compound, space group, functional, result
AgMgAs, #216, r2SCAN, absorptance averaged over the solar spectrum in the opaque limit 63 %; daylight transmission at 10 nm thickness 39 %; interband ε_2 averaged over 800–2500 nm 3.9
Al₆Cu₄La, #187, r2SCAN, Fermi-level density of states 0.25 per eV per atom
Eu3Ga2, C2/c, r2SCAN, plasma frequency 1.35 eV; rms Fermi velocity ⟨v_F²⟩^(1/2) 1.54 ×10⁵ m/s; ρλ 44.5 ×10⁻¹⁶ Ω m²; lowest Drude plasma frequency 1.23 eV; maximum plasma frequency 1.56 eV; figure of merit ρλ along the optimal transport axis 33.6 ×10⁻¹⁶ Ω m²
V3W(PO4)6, P1, r2SCAN+U shifted to the HSE06 gap, long-wavelength refractive index 1.89; ε_∞ 3.59; index of refraction at 589 nm 1.99; birefringence in the long-wavelength limit 0.046; optical anisotropy Δn (589 nm) 0.052; direct absorption edge (α = 1 μm⁻¹) 2.75 eV